With ωB97M-V//ωB97X-D3(BJ), we obtain for the gas-phase dissociation W(CO)4(CNMe)⁺ → W(CO)3(CNMe) + CO⁺ (CNMe: methyl isocyanide) (remark: not checked against measurements; far from the other functionals) an energy change on dissociation at 0 K of 9.01 eV.